Simulation summary

Calculations on a C–vacancy defect pair (C$_{\mathrm{As}}$–V$_{\mathrm{As}}$) in zinc blende gallium(III) arsenide (F$\bar{4}$3m) (charge +1, spin 1/2, about Cs symmetry, nucleus: As with 4 Ga at 2.44 to 2.47 Å, 2.44 Å from the atom with the most spin) with r²SCAN on HSE06 geometries (remark: this charge is never the stable one; the isotropic part lacks core polarization; in a test radical the isotropic part was over 25% off the all-electron value) yield a ⁷⁵As isotropic hyperfine coupling constant a$_{iso}$ of 29.0 MHz and an axial component T of the As-75 hyperfine tensor (A∥ = a$_{iso}$ + 2T) of 14.9 MHz.